{"formula": "Ru3Fe", "case": "film, in (0001) orientation,, about 8 Å thick, with Pd for the outermost Fe", "xc": "PBE", "magnetization M [μ_B/atom]": 0.1}
{"formula": "TaAs2", "sg": "C2/m", "case": "(100) surface, 8.1 Å film", "xc": "PBEsol", "work function φ [eV]": 4.7}